Relaxed structures from a DFT study of the ligand transfer F* + AlCl(CH3)2 → Cl* + AlF(CH3)2, which hands Cl to a top Al atom (originally bonded to 5 F; already with 2 Cl in place of as many F) on α-AlF3(01-12) at its fivefold site

They can include metastable forms and reference structures, such as a clean host or a free molecule. Learned potentials proposed many of the starting structures, and made any amorphous part.

A slab (Al48Cl2F142), relaxed in r2SCAN+rVV10 with the first 56 atoms held:
192
Lattice="13.872 0 0 0.5614 13.8607 0 0 0 27.5" pbc="T T F"
F 6.68 0.451 6
F 13.616 0.451 6.001
F 3.353 3.916 6
F 10.285 3.914 6.001
F 6.958 7.379 6.001
F 13.898 7.383 6
F 3.633 10.847 6
F 10.57 10.849 6
F 1.965 0.369 7.363
F 8.901 0.369 7.363
F 3.991 1.794 7.396
F 10.927 1.794 7.397
F 5.574 3.834 7.363
F 12.509 3.834 7.362
F 0.663 5.26 7.395
F 7.6 5.259 7.396
F 2.246 7.3 7.363
F 9.181 7.299 7.362
F 4.272 8.725 7.396
F 11.207 8.725 7.395
F 5.854 10.765 7.363
F 12.791 10.765 7.363
F 0.944 12.19 7.396
F 7.88 12.19 7.396
Al 0.153 0.141 7.579
Al 7.089 0.141 7.579
Al 3.762 3.606 7.579
Al 10.697 3.606 7.58
Al 0.434 7.072 7.579
Al 7.37 7.071 7.579
Al 4.042 10.536 7.579
Al 10.978 10.537 7.579
Al 3.605 0.18 7.966
Al 10.541 0.18 7.967
Al 0.277 3.646 7.966
Al 7.214 3.645 7.967
Al 3.886 7.111 7.966
Al 10.822 7.111 7.965
Al 0.559 10.576 7.966
Al 7.494 10.576 7.966
F 6.93 1.913 8.076
F 13.866 1.913 8.076
F 2.002 3.298 8.083
F 8.938 3.297 8.086
F 3.603 5.378 8.076
F 10.539 5.378 8.075
F 5.611 6.763 8.085
F 12.546 6.763 8.082
F 7.211 8.843 8.075
F 14.147 8.843 8.077
F 2.283 10.227 8.084
F 9.219 10.228 8.083
F 3.883 12.308 8.076
F 10.819 12.308 8.077
F 5.891 13.693 8.084
F 12.827 13.693 8.084
F 4.152 3.34 9.42
F 0.816 6.8 9.421
F 7.744 6.809 9.429
F 4.421 10.272 9.424
F 11.357 10.272 9.418
F 1.1 13.719 9.41
F 8.027 13.742 9.427
F 11.044 3.369 9.462
F 3.298 0.603 9.617
F 10.226 0.597 9.615
F 6.924 4.062 9.628
F 13.823 4.088 9.598
F 3.574 7.532 9.617
F 10.511 7.507 9.62
F 7.178 10.999 9.615
F 14.116 10.992 9.615
F 0.685 2.004 10.838
F 2.133 4.067 10.804
F 5.459 0.605 10.889
F 12.396 0.586 10.866
F 7.608 2.023 10.914
F 4.276 5.482 10.899
F 5.734 7.533 10.882
F 12.676 7.52 10.867
F 0.943 8.935 10.887
F 7.88 8.951 10.892
F 2.409 10.986 10.875
F 9.342 11.005 10.87
F 4.561 12.416 10.891
F 11.501 12.411 10.878
F 9.066 4.074 10.953
F 11.209 5.471 10.99
Al 0.277 0.268 11.116
Al 7.214 0.279 11.145
Al 3.872 3.745 11.135
Al 0.55 7.195 11.137
Al 7.486 7.21 11.149
Al 4.162 10.675 11.14
Al 11.095 10.679 11.133
Al 10.812 3.73 11.232
Al 0.425 3.734 11.302
Al 0.694 10.666 11.346
Al 3.747 0.285 11.358
Al 10.682 0.275 11.351
Al 7.352 3.751 11.387
Al 4.023 7.212 11.354
Al 10.958 7.219 11.356
Al 7.632 10.681 11.351
F 3.486 2.048 11.612
F 10.421 2.019 11.621
F 5.587 3.425 11.614
F 12.555 3.369 11.564
F 7.09 5.516 11.628
F 14.051 5.492 11.611
F 2.27 6.884 11.611
F 9.201 6.9 11.622
F 3.774 8.975 11.619
F 10.698 8.988 11.587
F 12.811 10.349 11.61
F 5.878 10.353 11.615
F 7.375 12.442 11.613
F 14.324 12.43 11.604
F 2.555 13.812 11.608
F 9.489 13.802 11.614
F 13.848 0.739 12.84
F 6.914 0.737 12.88
F 3.47 4.2 12.872
F 14.115 7.633 12.887
F 7.162 7.67 12.889
F 3.852 11.147 12.874
F 10.787 11.154 12.868
F 0.946 3.471 12.994
F 10.501 4.078 13.01
F 4.129 0.044 13.087
F 11.064 0.016 13.078
F 7.742 3.511 13.126
F 4.409 6.935 13.076
F 11.378 7.042 13.06
F 1.083 10.371 13.059
F 8.03 10.415 13.07
F 12.772 4.223 13.902
F 5.618 4.133 14.193
F 1.253 12.515 14.305
F 11.374 2.134 14.416
F 2.384 7.556 14.377
F 9.313 7.575 14.386
F 4.542 9.08 14.4
F 11.474 9.127 14.415
F 6.013 11.034 14.401
F 12.951 11.052 14.41
F 8.173 12.563 14.402
Al 0.392 0.376 14.476
Al 7.315 0.435 14.533
F 2.126 0.605 14.459
F 9.059 0.694 14.494
F 4.173 2.179 14.505
Al 3.897 3.91 14.527
F 7.812 5.624 14.515
Al 0.646 7.388 14.547
Al 7.574 7.371 14.543
Al 4.272 10.815 14.519
Al 11.201 10.857 14.521
F 0.899 5.624 14.624
Al 0.456 3.848 14.749
Al 11.186 3.907 14.684
Al 10.865 0.434 14.923
Al 7.289 3.901 14.932
Al 4.146 7.344 14.908
Al 11.088 7.393 14.893
Al 0.849 10.816 14.89
Al 7.778 10.819 14.91
Al 3.888 0.389 14.952
F 0.267 2.061 14.981
F 10.902 5.623 14.997
F 12.672 0.045 15.088
F 5.681 0.08 15.096
F 7.052 2.081 15.085
F 5.937 7.07 15.12
F 12.898 7.128 15.131
F 7.47 9.018 15.144
F 2.645 10.492 15.086
F 9.574 10.525 15.101
F 4.148 12.45 15.138
F 11.078 12.492 15.122
F 2.235 3.637 15.177
F 3.827 5.541 15.151
F 0.559 9.03 15.152
Cl 9.368 3.514 15.927
F 6.619 4.275 16.42
F 3.597 0.767 16.542
F 10.646 0.779 16.529
F 3.798 7.771 16.476
F 10.752 7.788 16.473
F 0.581 11.303 16.456
F 7.469 11.253 16.483
Cl 12.958 4.03 16.55

A slab (Al49C2Cl3F142H6), relaxed in r2SCAN+rVV10 with the first 56 atoms held:
202
Lattice="13.872 0 0 0.5614 13.8607 0 0 0 27.5" pbc="T T F"
F 6.68 0.451 6
F 13.616 0.451 6.001
F 3.353 3.916 6
F 10.285 3.914 6.001
F 6.958 7.379 6.001
F 13.898 7.383 6
F 3.633 10.847 6
F 10.57 10.849 6
F 1.965 0.369 7.363
F 8.901 0.369 7.363
F 3.991 1.794 7.396
F 10.927 1.794 7.397
F 5.574 3.834 7.363
F 12.509 3.834 7.362
F 0.663 5.26 7.395
F 7.6 5.259 7.396
F 2.246 7.3 7.363
F 9.181 7.299 7.362
F 4.272 8.725 7.396
F 11.207 8.725 7.395
F 5.854 10.765 7.363
F 12.791 10.765 7.363
F 0.944 12.19 7.396
F 7.88 12.19 7.396
Al 0.153 0.141 7.579
Al 7.089 0.141 7.579
Al 3.762 3.606 7.579
Al 10.697 3.606 7.58
Al 0.434 7.072 7.579
Al 7.37 7.071 7.579
Al 4.042 10.536 7.579
Al 10.978 10.537 7.579
Al 3.605 0.18 7.966
Al 10.541 0.18 7.967
Al 0.277 3.646 7.966
Al 7.214 3.645 7.967
Al 3.886 7.111 7.966
Al 10.822 7.111 7.965
Al 0.559 10.576 7.966
Al 7.494 10.576 7.966
F 6.93 1.913 8.076
F 13.866 1.913 8.076
F 2.002 3.298 8.083
F 8.938 3.297 8.086
F 3.603 5.378 8.076
F 10.539 5.378 8.075
F 5.611 6.763 8.085
F 12.546 6.763 8.082
F 7.211 8.843 8.075
F 14.147 8.843 8.077
F 2.283 10.227 8.084
F 9.219 10.228 8.083
F 3.883 12.308 8.076
F 10.819 12.308 8.077
F 5.891 13.693 8.084
F 12.827 13.693 8.084
F 4.155 3.337 9.417
F 0.816 6.802 9.415
F 7.742 6.811 9.431
F 4.423 10.266 9.422
F 11.353 10.274 9.418
F 8.033 13.739 9.418
F 11.042 3.373 9.463
F 1.08 13.744 9.452
F 3.289 0.617 9.605
F 10.246 0.603 9.617
F 6.92 4.065 9.626
F 13.822 4.067 9.601
F 3.573 7.53 9.617
F 10.504 7.509 9.618
F 7.176 10.999 9.615
F 14.118 10.984 9.617
F 2.133 4.062 10.797
F 5.463 0.611 10.852
F 0.687 1.998 10.916
F 7.606 2.026 10.91
F 9.06 4.082 10.949
F 4.273 5.477 10.904
F 5.73 7.531 10.882
F 12.67 7.529 10.862
F 0.945 8.931 10.891
F 7.876 8.953 10.897
F 2.413 10.979 10.877
F 9.338 11.009 10.877
F 4.578 12.411 10.873
F 11.499 12.414 10.876
F 12.407 0.594 10.951
F 11.204 5.477 10.987
Al 7.213 0.282 11.13
Al 3.869 3.74 11.13
Al 0.545 7.195 11.129
Al 7.483 7.212 11.148
Al 4.162 10.671 11.135
Al 11.095 10.682 11.134
Al 0.287 0.258 11.209
Al 10.807 3.735 11.233
Al 3.753 0.283 11.315
Al 0.42 3.735 11.307
Al 10.68 0.281 11.355
Al 7.349 3.755 11.383
Al 4.019 7.209 11.352
Al 10.953 7.224 11.354
Al 0.693 10.66 11.353
Al 7.629 10.684 11.351
F 3.493 2.041 11.609
F 10.406 2.028 11.617
F 5.586 3.423 11.611
F 12.548 3.378 11.572
F 7.084 5.518 11.631
F 14.038 5.498 11.584
F 2.266 6.879 11.608
F 9.194 6.902 11.624
F 3.774 8.971 11.621
F 10.689 8.991 11.584
F 12.808 10.34 11.611
F 5.876 10.351 11.616
F 7.366 12.446 11.608
F 14.324 12.408 11.617
F 2.591 13.781 11.603
F 9.478 13.804 11.597
F 6.895 0.739 12.869
F 3.47 4.174 12.877
F 14.107 7.615 12.881
F 7.154 7.674 12.891
F 3.859 11.149 12.871
F 10.784 11.152 12.87
F 4.193 0.062 13.044
F 0.083 0.63 12.956
F 0.959 3.55 12.992
F 10.485 4.094 13.007
F 11 0.012 13.075
F 7.734 3.513 13.126
F 4.406 6.921 13.075
F 11.367 7.049 13.06
F 1.081 10.366 13.068
F 8.008 10.424 13.079
F 12.756 4.281 13.895
F 5.607 4.138 14.18
F 2.196 0.67 14.43
F 11.342 2.155 14.405
F 2.381 7.554 14.363
F 9.301 7.588 14.39
F 4.549 9.074 14.37
F 11.473 9.133 14.42
F 5.998 11.044 14.442
F 12.945 11.068 14.427
F 1.295 12.485 14.391
F 8.159 12.569 14.403
Al 7.317 0.441 14.515
F 9.042 0.713 14.488
Al 3.89 3.925 14.534
F 7.798 5.63 14.524
Al 0.638 7.382 14.54
Al 7.565 7.379 14.543
Al 4.26 10.802 14.517
Al 11.196 10.866 14.524
F 4.201 2.182 14.615
Al 0.434 0.355 14.724
Al 0.436 3.867 14.732
Al 11.178 3.92 14.679
F 0.91 5.63 14.662
Al 3.909 0.379 14.825
Al 10.853 0.44 14.908
F 0.215 2.122 14.871
Al 7.28 3.904 14.927
Al 4.139 7.352 14.897
Al 11.081 7.399 14.892
Al 0.842 10.806 14.906
Al 7.776 10.82 14.918
F 12.596 0.019 14.995
F 10.87 5.633 15.001
F 5.671 0.079 15.094
F 7.027 2.078 15.078
F 5.928 7.074 15.123
F 12.888 7.116 15.122
F 0.549 9.013 15.131
F 2.653 10.466 15.1
F 9.563 10.515 15.098
F 4.123 12.48 15.068
F 11.031 12.492 15.126
F 2.236 3.632 15.186
F 3.821 5.549 15.163
F 7.454 9.024 15.156
Cl 9.342 3.521 15.925
F 6.577 4.253 16.411
F 10.626 0.789 16.516
Cl 12.921 4.026 16.539
F 3.794 7.794 16.463
F 10.748 7.796 16.475
F 0.558 11.15 16.507
F 7.474 11.273 16.492
F 3.685 0.659 16.554
Cl 0.729 0.256 17.02
H 3.111 11.287 17.464
H 4.833 11.726 17.638
C 3.82 11.904 18.021
Al 3.352 13.79 17.981
H 3.814 11.523 19.045
H 2.703 2.234 19.091
C 2.913 1.213 19.42
H 3.907 1.214 19.876
H 2.202 0.984 20.218

A slab (Al49C2Cl3F142H6), relaxed in r2SCAN+rVV10 with the first 56 atoms held:
202
Lattice="13.872 0 0 0.5614 13.8607 0 0 0 27.5" pbc="T T F"
F 6.68 0.451 6
F 13.616 0.451 6.001
F 3.353 3.916 6
F 10.285 3.914 6.001
F 6.958 7.379 6.001
F 13.898 7.383 6
F 3.633 10.847 6
F 10.57 10.849 6
F 1.965 0.369 7.363
F 8.901 0.369 7.363
F 3.991 1.794 7.396
F 10.927 1.794 7.397
F 5.574 3.834 7.363
F 12.509 3.834 7.362
F 0.663 5.26 7.395
F 7.6 5.259 7.396
F 2.246 7.3 7.363
F 9.181 7.299 7.362
F 4.272 8.725 7.396
F 11.207 8.725 7.395
F 5.854 10.765 7.363
F 12.791 10.765 7.363
F 0.944 12.19 7.396
F 7.88 12.19 7.396
Al 0.153 0.141 7.579
Al 7.089 0.141 7.579
Al 3.762 3.606 7.579
Al 10.697 3.606 7.58
Al 0.434 7.072 7.579
Al 7.37 7.071 7.579
Al 4.042 10.536 7.579
Al 10.978 10.537 7.579
Al 3.605 0.18 7.966
Al 10.541 0.18 7.967
Al 0.277 3.646 7.966
Al 7.214 3.645 7.967
Al 3.886 7.111 7.966
Al 10.822 7.111 7.965
Al 0.559 10.576 7.966
Al 7.494 10.576 7.966
F 6.93 1.913 8.076
F 13.866 1.913 8.076
F 2.002 3.298 8.083
F 8.938 3.297 8.086
F 3.603 5.378 8.076
F 10.539 5.378 8.075
F 5.611 6.763 8.085
F 12.546 6.763 8.082
F 7.211 8.843 8.075
F 14.147 8.843 8.077
F 2.283 10.227 8.084
F 9.219 10.228 8.083
F 3.883 12.308 8.076
F 10.819 12.308 8.077
F 5.891 13.693 8.084
F 12.827 13.693 8.084
F 4.155 3.337 9.417
F 0.816 6.803 9.415
F 7.742 6.811 9.43
F 4.423 10.266 9.421
F 11.353 10.274 9.419
F 8.033 13.739 9.418
F 11.042 3.373 9.462
F 1.08 13.745 9.453
F 3.288 0.617 9.605
F 10.246 0.603 9.617
F 6.919 4.066 9.626
F 13.822 4.067 9.601
F 3.573 7.53 9.617
F 10.503 7.51 9.618
F 7.177 10.999 9.615
F 14.117 10.984 9.617
F 2.133 4.062 10.797
F 5.463 0.611 10.851
F 0.687 1.998 10.918
F 7.606 2.027 10.91
F 9.059 4.082 10.949
F 4.273 5.477 10.902
F 5.731 7.531 10.882
F 12.67 7.529 10.861
F 0.945 8.932 10.891
F 7.876 8.953 10.897
F 2.412 10.979 10.876
F 9.338 11.01 10.878
F 4.578 12.411 10.872
F 11.499 12.414 10.877
F 12.407 0.595 10.951
F 11.204 5.477 10.986
Al 7.213 0.282 11.13
Al 3.869 3.741 11.129
Al 0.545 7.196 11.129
Al 7.483 7.212 11.149
Al 4.162 10.671 11.134
Al 11.095 10.683 11.135
Al 0.287 0.258 11.21
Al 10.807 3.735 11.232
Al 3.753 0.284 11.314
Al 0.42 3.736 11.307
Al 10.681 0.281 11.356
Al 7.349 3.756 11.383
Al 4.019 7.209 11.352
Al 10.953 7.224 11.354
Al 0.693 10.661 11.353
Al 7.629 10.684 11.352
F 3.493 2.042 11.608
F 10.405 2.028 11.618
F 5.586 3.423 11.611
F 12.547 3.379 11.573
F 7.084 5.518 11.631
F 14.038 5.499 11.584
F 2.266 6.879 11.607
F 9.194 6.903 11.624
F 3.774 8.971 11.62
F 10.689 8.992 11.585
F 12.808 10.341 11.611
F 5.876 10.352 11.615
F 7.366 12.447 11.608
F 14.324 12.408 11.617
F 2.591 13.781 11.604
F 9.478 13.805 11.597
F 6.894 0.739 12.868
F 3.471 4.175 12.875
F 14.108 7.616 12.88
F 7.154 7.674 12.891
F 3.86 11.149 12.868
F 10.786 11.153 12.87
F 4.193 0.063 13.042
F 0.082 0.63 12.958
F 0.957 3.551 12.992
F 10.484 4.096 13.006
F 11.004 0.013 13.075
F 7.735 3.513 13.127
F 4.407 6.92 13.073
F 11.367 7.048 13.059
F 1.079 10.368 13.068
F 8.009 10.424 13.079
F 12.755 4.282 13.896
F 5.608 4.137 14.18
F 2.196 0.67 14.431
F 11.344 2.158 14.406
F 2.382 7.555 14.359
F 9.301 7.588 14.39
F 4.551 9.074 14.368
F 11.473 9.134 14.416
F 6 11.044 14.441
F 12.946 11.068 14.434
F 1.293 12.486 14.395
F 8.16 12.569 14.406
Al 7.318 0.441 14.514
F 9.043 0.715 14.478
Al 3.891 3.925 14.531
F 7.798 5.63 14.526
Al 0.639 7.383 14.539
Al 7.565 7.379 14.544
Al 4.261 10.802 14.514
Al 11.196 10.866 14.526
F 4.201 2.182 14.613
Al 0.434 0.356 14.727
Al 0.436 3.868 14.734
Al 11.176 3.922 14.678
F 0.911 5.631 14.662
Al 3.909 0.38 14.822
Al 10.852 0.442 14.907
F 0.216 2.123 14.874
Al 7.281 3.904 14.928
Al 4.139 7.352 14.896
Al 11.081 7.4 14.89
Al 0.843 10.806 14.907
Al 7.776 10.82 14.919
F 12.596 0.023 15.004
F 10.87 5.634 15.003
F 5.671 0.079 15.092
F 7.028 2.078 15.079
F 5.928 7.074 15.123
F 12.888 7.117 15.119
F 0.55 9.013 15.132
F 2.654 10.465 15.094
F 9.564 10.516 15.1
F 4.122 12.48 15.062
F 11.031 12.494 15.125
F 2.237 3.634 15.184
F 3.822 5.549 15.16
F 7.455 9.024 15.155
Cl 9.343 3.524 15.926
F 6.577 4.254 16.412
F 10.613 0.792 16.513
Cl 12.929 4.03 16.543
F 3.792 7.793 16.462
F 10.749 7.799 16.473
F 0.568 11.147 16.51
F 7.473 11.271 16.494
F 3.686 0.653 16.552
Cl 0.738 0.253 17.027
H 3.116 11.278 17.427
H 4.84 11.713 17.599
C 3.829 11.883 17.992
Al 3.364 13.771 17.978
H 3.83 11.48 19.008
H 2.642 2.189 19.126
C 2.965 1.187 19.421
H 4 1.266 19.765
H 2.364 0.902 20.288

A slab (Al49C2Cl3F142H6), relaxed in r2SCAN+rVV10 with the first 56 atoms held:
202
Lattice="13.872 0 0 0.5614 13.8607 0 0 0 27.5" pbc="T T F"
F 6.68 0.451 6
F 13.616 0.451 6.001
F 3.353 3.916 6
F 10.285 3.914 6.001
F 6.958 7.379 6.001
F 13.898 7.383 6
F 3.633 10.847 6
F 10.57 10.849 6
F 1.965 0.369 7.363
F 8.901 0.369 7.363
F 3.991 1.794 7.396
F 10.927 1.794 7.397
F 5.574 3.834 7.363
F 12.509 3.834 7.362
F 0.663 5.26 7.395
F 7.6 5.259 7.396
F 2.246 7.3 7.363
F 9.181 7.299 7.362
F 4.272 8.725 7.396
F 11.207 8.725 7.395
F 5.854 10.765 7.363
F 12.791 10.765 7.363
F 0.944 12.19 7.396
F 7.88 12.19 7.396
Al 0.153 0.141 7.579
Al 7.089 0.141 7.579
Al 3.762 3.606 7.579
Al 10.697 3.606 7.58
Al 0.434 7.072 7.579
Al 7.37 7.071 7.579
Al 4.042 10.536 7.579
Al 10.978 10.537 7.579
Al 3.605 0.18 7.966
Al 10.541 0.18 7.967
Al 0.277 3.646 7.966
Al 7.214 3.645 7.967
Al 3.886 7.111 7.966
Al 10.822 7.111 7.965
Al 0.559 10.576 7.966
Al 7.494 10.576 7.966
F 6.93 1.913 8.076
F 13.866 1.913 8.076
F 2.002 3.298 8.083
F 8.938 3.297 8.086
F 3.603 5.378 8.076
F 10.539 5.378 8.075
F 5.611 6.763 8.085
F 12.546 6.763 8.082
F 7.211 8.843 8.075
F 14.147 8.843 8.077
F 2.283 10.227 8.084
F 9.219 10.228 8.083
F 3.883 12.308 8.076
F 10.819 12.308 8.077
F 5.891 13.693 8.084
F 12.827 13.693 8.084
F 4.156 3.337 9.418
F 0.816 6.802 9.415
F 7.744 6.81 9.43
F 4.424 10.269 9.425
F 11.353 10.272 9.421
F 1.071 13.74 9.447
F 8.016 13.742 9.421
F 11.04 3.372 9.463
F 3.32 0.602 9.619
F 10.242 0.621 9.604
F 6.922 4.065 9.628
F 13.814 4.072 9.596
F 3.573 7.532 9.616
F 10.505 7.51 9.619
F 7.185 10.999 9.617
F 14.121 10.98 9.618
F 2.13 4.063 10.788
F 5.467 0.616 10.914
F 0.68 1.996 10.896
F 7.604 2.026 10.913
F 4.275 5.477 10.895
F 5.733 7.53 10.881
F 12.671 7.527 10.861
F 0.947 8.929 10.895
F 7.883 8.951 10.895
F 2.416 10.977 10.885
F 9.346 11.01 10.89
F 4.59 12.408 10.891
F 11.502 12.413 10.864
F 12.399 0.588 10.968
F 9.06 4.081 10.957
F 11.203 5.473 10.991
Al 7.209 0.279 11.139
Al 3.866 3.738 11.132
Al 0.547 7.192 11.13
Al 7.484 7.211 11.148
Al 4.168 10.672 11.142
Al 11.101 10.68 11.138
Al 0.293 0.253 11.201
Al 10.806 3.734 11.232
Al 10.666 0.281 11.316
Al 0.42 3.732 11.295
Al 3.754 0.277 11.366
Al 7.346 3.755 11.386
Al 4.021 7.207 11.351
Al 10.954 7.223 11.353
Al 0.698 10.658 11.356
Al 7.633 10.682 11.355
F 3.483 2.043 11.614
F 10.4 2.024 11.611
F 5.585 3.425 11.616
F 12.545 3.372 11.569
F 7.086 5.518 11.632
F 14.036 5.494 11.581
F 2.267 6.876 11.606
F 9.197 6.901 11.623
F 3.778 8.969 11.621
F 10.693 8.991 11.593
F 5.884 10.342 11.619
F 12.811 10.339 11.612
F 7.368 12.442 11.619
F 14.319 12.404 11.615
F 2.587 13.767 11.587
F 9.476 13.789 11.553
F 0.11 0.63 12.937
F 6.989 0.741 12.896
F 3.471 4.194 12.87
F 14.108 7.606 12.882
F 7.158 7.671 12.892
F 3.867 11.144 12.877
F 10.815 11.164 12.884
F 0.959 3.545 12.976
F 10.486 4.073 13.016
F 4.145 0.046 13.096
F 10.882 0.007 13.053
F 7.737 3.517 13.133
F 4.411 6.919 13.072
F 11.372 7.039 13.056
F 1.071 10.362 13.075
F 8.03 10.412 13.078
F 12.753 4.268 13.887
F 5.61 4.153 14.199
F 11.304 2.124 14.42
F 2.383 7.541 14.36
F 9.308 7.592 14.377
F 4.57 9.069 14.379
F 11.487 9.124 14.403
F 6.025 11.037 14.432
F 1.3 12.468 14.411
F 8.2 12.565 14.384
F 2.158 0.647 14.491
F 4.198 2.183 14.525
Al 3.883 3.903 14.527
F 7.823 5.625 14.532
Al 0.641 7.37 14.54
Al 7.572 7.375 14.544
Al 4.28 10.806 14.521
Al 11.211 10.853 14.54
F 12.952 11.063 14.492
Al 7.301 0.425 14.561
Al 0.423 0.343 14.719
Al 0.442 3.85 14.713
Al 11.184 3.925 14.687
F 0.899 5.616 14.666
Al 10.861 0.407 14.826
F 9.058 0.692 14.755
F 0.159 2.116 14.829
F 13.125 13.804 14.806
Al 7.27 3.907 14.93
Al 4.144 7.34 14.894
Al 11.083 7.398 14.882
Al 0.878 10.787 14.922
Al 7.79 10.817 14.91
Al 3.879 0.386 14.967
F 10.859 5.632 14.996
F 5.685 0.051 15.099
F 7.035 2.085 15.081
F 5.936 7.058 15.119
F 12.886 7.105 15.12
F 0.551 8.998 15.135
F 2.673 10.434 15.092
F 9.584 10.506 15.102
F 4.141 12.44 15.143
F 2.217 3.615 15.17
F 3.81 5.535 15.154
F 7.466 9.019 15.161
F 11.026 12.502 15.151
Cl 9.365 3.51 15.949
F 6.623 4.267 16.431
Cl 12.887 4 16.526
F 3.8 7.778 16.461
F 10.748 7.797 16.464
F 0.628 11.112 16.531
F 7.529 11.286 16.486
F 11.023 0.748 16.554
F 3.686 0.759 16.574
Cl 0.421 0.292 17.024
H 12.421 11.585 17.383
Al 12.125 0.214 17.953
C 12.126 12.237 18.207
H 11.04 12.182 18.333
H 11.307 2.394 18.992
H 12.574 11.798 19.103
C 12.076 1.658 19.243
H 13.022 2.198 19.315
H 11.841 1.28 20.242

A slab (Al48Cl3F141), relaxed in r2SCAN+rVV10 with the first 56 atoms held:
192
Lattice="13.872 0 0 0.5614 13.8607 0 0 0 27.5" pbc="T T F"
F 6.68 0.451 6
F 13.616 0.451 6.001
F 3.353 3.916 6
F 10.285 3.914 6.001
F 6.958 7.379 6.001
F 13.898 7.383 6
F 3.633 10.847 6
F 10.57 10.849 6
F 1.965 0.369 7.363
F 8.901 0.369 7.363
F 3.991 1.794 7.396
F 10.927 1.794 7.397
F 5.574 3.834 7.363
F 12.509 3.834 7.362
F 0.663 5.26 7.395
F 7.6 5.259 7.396
F 2.246 7.3 7.363
F 9.181 7.299 7.362
F 4.272 8.725 7.396
F 11.207 8.725 7.395
F 5.854 10.765 7.363
F 12.791 10.765 7.363
F 0.944 12.19 7.396
F 7.88 12.19 7.396
Al 0.153 0.141 7.579
Al 7.089 0.141 7.579
Al 3.762 3.606 7.579
Al 10.697 3.606 7.58
Al 0.434 7.072 7.579
Al 7.37 7.071 7.579
Al 4.042 10.536 7.579
Al 10.978 10.537 7.579
Al 3.605 0.18 7.966
Al 10.541 0.18 7.967
Al 0.277 3.646 7.966
Al 7.214 3.645 7.967
Al 3.886 7.111 7.966
Al 10.822 7.111 7.965
Al 0.559 10.576 7.966
Al 7.494 10.576 7.966
F 6.93 1.913 8.076
F 13.866 1.913 8.076
F 2.002 3.298 8.083
F 8.938 3.297 8.086
F 3.603 5.378 8.076
F 10.539 5.378 8.075
F 5.611 6.763 8.085
F 12.546 6.763 8.082
F 7.211 8.843 8.075
F 14.147 8.843 8.077
F 2.283 10.227 8.084
F 9.219 10.228 8.083
F 3.883 12.308 8.076
F 10.819 12.308 8.077
F 5.891 13.693 8.084
F 12.827 13.693 8.084
F 11.077 3.346 9.442
F 4.114 3.354 9.435
F 0.798 6.822 9.44
F 7.747 6.806 9.421
F 4.419 10.271 9.421
F 11.355 10.274 9.422
F 1.079 13.738 9.441
F 8.041 13.723 9.407
F 3.283 0.602 9.61
F 10.24 0.614 9.616
F 13.835 4.035 9.622
F 6.932 4.084 9.608
F 3.582 7.523 9.618
F 10.507 7.533 9.61
F 7.179 10.99 9.615
F 14.121 11.002 9.621
F 5.466 0.595 10.843
F 12.397 0.6 10.932
F 0.669 2.005 10.905
F 7.644 2.008 10.866
F 2.121 4.058 10.916
F 9.087 4.073 10.904
F 4.291 5.471 10.923
F 11.209 5.476 10.915
F 5.74 7.526 10.878
F 12.668 7.542 10.901
F 7.873 8.939 10.905
F 0.949 8.953 10.891
F 2.405 11.003 10.885
F 9.341 10.997 10.878
F 4.565 12.411 10.868
F 11.496 12.419 10.876
Al 7.211 0.269 11.111
Al 7.481 7.195 11.138
Al 4.156 10.674 11.137
Al 11.097 10.679 11.137
Al 0.282 0.271 11.17
Al 3.881 3.735 11.181
Al 10.828 3.74 11.171
Al 0.551 7.214 11.187
Al 3.751 0.278 11.333
Al 10.674 0.283 11.349
Al 7.366 3.734 11.329
Al 10.952 7.222 11.334
Al 7.626 10.672 11.349
Al 0.419 3.734 11.366
Al 4.021 7.209 11.359
Al 0.696 10.67 11.366
F 5.623 3.341 11.52
F 3.489 2.025 11.607
F 10.422 2.044 11.623
F 12.538 3.412 11.647
F 7.113 5.49 11.608
F 14.004 5.494 11.573
F 2.275 6.875 11.607
F 9.196 6.888 11.594
F 3.767 8.981 11.602
F 10.693 8.987 11.601
F 5.874 10.354 11.616
F 12.809 10.359 11.618
F 7.378 12.435 11.601
F 14.318 12.438 11.643
F 2.563 13.798 11.615
F 9.484 13.804 11.597
F 6.913 0.732 12.839
F 13.876 0.748 12.934
F 3.553 4.151 12.911
F 7.173 7.609 12.901
F 14.159 7.706 12.915
F 3.851 11.163 12.87
F 10.794 11.165 12.872
F 4.185 0.015 13.045
F 10.552 4.165 12.967
F 11.294 6.951 13.04
F 11.001 0.023 13.08
F 0.77 3.358 13.118
F 7.868 3.49 13.061
F 4.442 6.994 13.066
F 1.081 10.403 13.093
F 8.015 10.391 13.068
F 5.774 4.39 13.699
F 0.989 5.599 13.894
F 2.153 0.686 14.319
F 11.436 9.09 14.346
F 8.186 12.536 14.334
F 4.399 2.186 14.353
F 11.244 2.16 14.41
F 9.287 7.507 14.406
F 2.419 7.57 14.393
F 4.565 9.125 14.376
F 6.013 11.071 14.427
Al 7.299 0.391 14.484
F 9.031 0.67 14.541
Al 11.201 10.824 14.518
Al 4.264 10.854 14.52
F 12.947 11.008 14.468
F 1.293 12.502 14.465
Al 0.431 0.352 14.574
Al 11.012 3.896 14.622
Al 4.239 3.957 14.579
Al 0.693 7.247 14.619
Al 7.555 7.381 14.565
Al 7.148 3.867 14.732
F 12.774 4.155 14.667
F 7.731 5.597 14.724
Al 0.781 4.097 14.831
Al 10.842 0.392 14.915
Al 3.911 0.455 14.856
F 7.026 2.076 14.949
F 12.845 7.03 14.948
Al 4.144 7.405 14.908
Al 11.085 7.362 14.855
Al 0.851 10.73 14.947
Al 7.78 10.822 14.899
F 12.621 0.011 14.99
F 5.699 0.047 15.096
F 2.515 3.659 15.086
F 3.95 5.616 15.095
F 10.811 5.571 15.083
F 7.488 9.031 15.15
F 2.661 10.477 15.12
F 9.575 10.502 15.095
F 4.123 12.507 15.103
F 11.058 12.465 15.132
F 5.942 7.135 15.16
F 0.55 8.945 15.176
Cl 9.176 3.504 15.93
F 5.711 3.901 15.873
Cl 0.323 2.103 15.999
F 3.595 0.89 16.428
F 10.798 7.78 16.441
F 10.679 0.805 16.515
Cl 0.871 5.658 16.532
F 3.854 7.854 16.485
F 0.569 11.191 16.52
F 7.51 11.292 16.471
